Computed values

r2SCAN meta-GGA predicts that Si: silicon with 2 B added and 4 Si removed, in charge state −1, structure c706d8 has a relative energy (starting structure = 0) of -0.28 eV.